Computed values

hybrid DFT (HSE06) run on monoclinic Cs2Ac2SeS3 (Pm, monoclinic) (remark: doubtful: it includes the strain energy of another functional's geometry) finished: enthalpy of mixing ΔH_mix from the R-3m end members CsAcS2 and CsAcSe2 = 3.442 meV per atom